Simulation summary

compound & theory & remark & static dielectric constant \\
\hline
non-crystalline SiN₀.₇₂₄ (mass density 2.717 g cm⁻³) & DFT (r2SCAN) & a learned potential made the glass & 11.1 \\
non-crystalline As-Se-Te (34 at.% Se and 29 at.% Te, balance As) & DFT (r2SCAN) & a learned potential made the glass & 16.9 \\
non-crystalline indium zirconium tin oxide (In₀.₅Zr₀.₂₆Sn₀.₂₄O₁.₇₅) & DFT (r2SCAN) & a learned potential made the glass & 16.0 \\
amorphous Ge36Sb18Se46 & DFT (r2SCAN) & a learned potential made the glass & 24.1 \\